Simulation summary

## CH₃CH₂I/Rh(111) precovered with hfac at a density of 1.3 nm⁻², 1.57 nm² cell, hfac: hexafluoroacetylacetonate
rev-vdW-DF2 results
remark: this method missed its lab check on clean surfaces
adsorption energy ΔE_ads (exothermic negative): -1.60 eV

## AlI adsorbate on Al/Cu-terminated θ-phase CuAl₂(101)
optB88-vdW//rev-vdW-DF2 results
remark: the same calculation in rev-vdW-DF2 missed its lab check
adsorption energy ΔE_ads (exothermic negative): -1.91 eV
formation energy E_f with respect to solid aluminum and gaseous HI and H₂: -1.59 eV

## HCOOH over fluorinated β-Ga₂O₃(010) bearing F at 2.9 nm⁻² in terminal and 8.7 nm⁻² in bridging sites, molecular adsorbate, areal density 0.73 nm⁻²
RPBE-D3//r²SCAN+rVV10 results
remark: not checked against measurements; the surface is metastable, as it has a lower form
adsorbate binding energy E_b (more negative = stronger binding): -1.17 eV

## Zr(NEtMe)4 adsorbed on β-Si3N4(0001) with 6.0 OH and 6.0 NH per nm², coverage 0.67 per nm², intact
RPBE-D3//r²SCAN+rVV10 results
remark: not checked against measurements; the surface is metastable, as it has a lower form; at best metastable, as a reacted form is lower in r2SCAN+rVV10
adsorbate binding energy E_b (more negative = stronger binding): -0.88 eV

## SiHCl3 adsorbed on Ni-terminated δ-Ni2Si(100) (axes b < a < c) precovered with 2.9 PF3 per nm², 1.05 nm² cell
rev-vdW-DF2 results
remark: this method missed its lab check on clean surfaces; the layer rearranges into a higher form than its reference, and a lower one may exist; an adsorbed state may be short-lived; it may split as it lands
adsorption energy ΔE_ads (exothermic negative): -1.23 eV
shift in adsorption energy vs. the clean surface (positive if weaker): 0.34 eV

## Si2Cl6 adsorbed on Si-terminated NbSi2(10-12) precovered with 13.7 F per nm², 1.53 nm² cell
rev-vdW-DF2 results
remark: this method missed its lab check on clean surfaces; the surface itself rearranges; may include a further rebuilding of the surface
adsorption energy ΔE_ads (exothermic negative): -0.53 eV
shift in adsorption energy vs. the clean surface (positive if weaker): 0.00 eV

## Mo((CH3)3CN)2(N(CH3)2)2 adsorbed on Si-terminated tetragonal MoSi2(112) precovered with 4.8 H per nm², 1.65 nm² cell
optB88-vdW//rev-vdW-DF2 results
remark: the same calculation in rev-vdW-DF2 missed its lab check on clean surfaces
adsorption energy ΔE_ads (exothermic negative): -2.98 eV
shift in adsorption energy vs. the clean surface (positive if weaker): 0.27 eV

## RuH₂(PF₃)₄/RuAl(100) (Al termination, CH₃ precoverage 2.5 nm⁻²), 1.61 nm² surface supercell
optB88-vdW//rev-vdW-DF2 results
remark: the same calculation in rev-vdW-DF2 missed its lab check on clean surfaces; an adsorbed state may be short-lived
adsorption energy ΔE_ads (exothermic negative): -1.04 eV